First-principles data

| crystal | symmetry | method | calculated VBM–CBM gap [eV] |
|---|---|---|---|
| BeZnGe<sub>2</sub>N<sub>4</sub> | I-4, tetragonal | optPBE-vdW | 2.24 |